Q: What does HSE06-D3(BJ)//r2SCAN+rVV10 give for the reaction O-H* + Ru(EtCp)2 → O-Ru(EtCp)* + EtCpH (Ru(EtCp)2 = bis(ethylcyclopentadienyl)ruthenium) at a full inhibitor layer of trimethoxy(propyl)silane (bound by Si(nPr)(OMe)3 + H* → SiC5H13O2* + CH4O; 2.5 per nm²), less one molecule per cell, on a-HfO2 slab with 6.7 surface OH per nm² (cell footprint 1.19 nm²) (remark: not checked against measurements; a surface atom is drawn up, over an unknown barrier; an unconfirmed saddle; one patch of a glass that a learned potential made)?
A: The energy of the transition state with respect to the separated reactants is 2.47 eV, the transition-state energy relative to the adsorbed state is 3.59 eV and the shift of the transition-state energy by the inhibitor, inhibited less uninhibited surface, each at its best site is 1.74 eV.

Task: estimate the ωB97M-V/C-PCM//B3LYP-D4 result for the reaction of aqueous OH⁻ with Si(SiH3)3-F (a cluster model of Si after halogen etching) that breaks the Si-F bond (no further explicit waters, etchant at 1 mol/L, associative path) (remark: this method missed its lab check; the change with temperature is unreliable; with so few waters the separated reactants lie too high, so the etchant seems too reactive).
Answer: decadic logarithm of the Eyring–Polanyi rate per bond in s⁻¹ at 80 °C with etchant at 1 mol dm⁻³ 8.1